Computed values

Formula  Symmetry  System  Method  Result
Mg2ZnCl6  -  ultrathin sheet  HSE06@PBE  calculated band gap 6.23 eV
GaSb  -  under biaxial strain of +1% in the (001) plane  DFT (PBE)  lowest optical phonon at the zone centre (negative if imaginary) 209.7 cm⁻¹
CsRbCl2  P-3m1  under biaxial strain of +3% in the (0001) plane  PBE0  calculated band gap 6.92 eV
MnPdPtNi  Pmmm  at the lattice parameters of MnCoPtNi  DFT (PBEsol)  net magnetic moment 1.09 μB per atom